First-principles data

tetragonal Ca3V2H4Si2O8 (I41/acd, no. 142), ion: Li, by: interstitial, directions: 1 by a search for hops corrected in HSE06 (with a learned potential, which alone relaxed some or all structures) (remark: here with no correction for the supercell's size) → HSE06-calculated migration energy Em of Li_i along the easiest route 2.43 eV